SevenNet-0 (machine-learned potential) run on NaCl-type SnP(001) surface, 22.4 Å slab finished: E_surf = 0.3 J/m2
DFT (PBEsol) run on hexagonal HfZr₃N₄(112̄0) surface (space group P6̄m2, no. 187), 7.9 Å slab finished: E_surf = 2.8 J/m2
PET-MAD-S 1.6 (machine-learned potential) run on orthorhombic HfPdSi(001) surface (space group Pnma, no. 62), 11.4 Å slab finished: E_surf = 2.5 J/m2
DFT (PBE) run on D023 TiAl₃(100) surface, 7.8 Å slab finished: E_surf = 1.7 J/m2
DFT (r2SCAN) run on orthorhombic Nb₂CN(100) surface (space group Imm2, no. 44), 6.0 Å slab (remark: doubtful: it includes the strain energy of another functional's geometry) finished: E_surf = 2.8 J/m2
DFT (r2SCAN) run on rhombohedral VTaC₂(112̄0) surface (space group R3̄m, no. 166), 7.7 Å slab (remark: doubtful: it includes the strain energy of another functional's geometry) finished: E_surf = 3.4 J/m2
DFT-LDA run on YLuN2 (space group P4/mmm), (110) surface, 7.1 Å film finished: E_surf = 1.3 J/m2
DFT-LDA run on ScAlN2 (space group Pna21), (010) surface, 10.3 Å film (remark: doubtful: it includes the strain energy of another functional's geometry) finished: E_surf = 2.1 J/m2
DFT (PBEsol) run on CoPtAl2 (space group Pmc21), (010) surface, 5.2 Å film finished: E_surf = 1.9 J/m2
PET-OMat-S (machine-learned potential) run on tetragonal PtHgPb₄(100) surface (space group I422, no. 97), 11.3 Å slab finished: E_surf = 0.3 J/m2
AM05 run on rhombohedral Cs₂O(112̄0) surface (space group R3̄m, no. 166), 6.4 Å slab finished: E_surf = 0.2 J/m2
DFT-LDA run on WC-type TaC(112̄0) surface, 9.1 Å slab (remark: doubtful: it includes the strain energy of another functional's geometry) finished: E_surf = 3.0 J/m2 [measured: TaC (phase not stated): mean surface energy = 1.29 J/m² (1373 K)]
DFT (PBEsol) run on RuCoAl (space group Cmcm), (001) surface, 8.5 Å film finished: E_surf = 2.1 J/m2
DFT-LDA run on LaAl2Pb2 (space group P-3m1), (10-11) surface, 3.6 Å film finished: E_surf = 0.8 J/m2
DFT (r2SCAN) run on Cs5Sr2Sb3 (space group I4/mmm), (100) surface, 8.8 Å film (remark: doubtful: it includes the strain energy of another functional's geometry) finished: E_surf = 0.3 J/m2
DFT (PBEsol) run on trigonal SrAs₂O₆(112̄0) surface (space group P3̄1m, no. 162), 9.8 Å slab finished: E_surf = 0.9 J/m2